DFT results

r²SCAN predicts that a 2D form of trigonal HfTe2 (P-3m1, no. 164) (3 layers) has a DOS within ~0.2 eV of E_F of 0.215 states/eV per atom.
LDA (VWN) gives the hexagonal Cu3Sn(0001) surface (P63/mmc, no. 194) (4.3 Å film) a DOS within ~0.2 eV of E_F of 0.487 states/eV per atom.
r²SCAN predicts that the (010) surface of VWCo2Si2 (Pmc21) (6.8 Å film) has a DOS within ~0.2 eV of E_F of 1.044 states/eV per atom.
GGA-PBE gives MoNi (P4/mmm) a DOS within ~0.2 eV of E_F of 1.056 states/eV per atom and an average band velocity magnitude at E_F of 3.932 10⁵ m/s.
GGA-PBEsol predicts that monoclinic S2Se2SnTa (P2/m, no. 10) has a DOS within ~0.2 eV of E_F of 0.386 states/eV per atom.
GGA-PBEsol predicts that the tetragonal Al2NiRu(110) surface (P4/mmm, no. 123) (6.3 Å film) has a DOS within ~0.2 eV of E_F of 0.503 states/eV per atom.
GGA-PBE predicts that the monoclinic AsCrP(100) surface (C2/m, no. 12) (3.6 Å film) (remark: doubtful) has a DOS within ~0.2 eV of E_F of 0.840 states/eV per atom.
r²SCAN predicts that the tetragonal Al2PtRh(110) surface (P4/mmm, no. 123) (6.6 Å film) has a DOS within ~0.2 eV of E_F of 0.310 states/eV per atom.
LDA gives the hexagonal Ge4LaSr(11-20) surface (P6/mmm, no. 191) (4.4 Å film) a DOS within ~0.2 eV of E_F of 0.423 states/eV per atom.
GGA-PBE gives the orthorhombic MoTa(010) surface (Cmmm, no. 65) (14.0 Å film) a DOS within ~0.2 eV of E_F of 0.796 states/eV per atom.
GGA-PBEsol gives the trigonal BaSi2(11-20) surface (P-3m1, no. 164) (4.1 Å film) (remark: doubtful) a DOS within ~0.2 eV of E_F of 0.380 states/eV per atom.
LDA gives monoclinic Co2FeNi3 (C2/m, no. 12) a DOS within ~0.2 eV of E_F of 1.149 states/eV per atom, an electron spin polarization in an energy window around E_F of -65.80 % and a max. atomic spin moment m_s of 2.443 μB.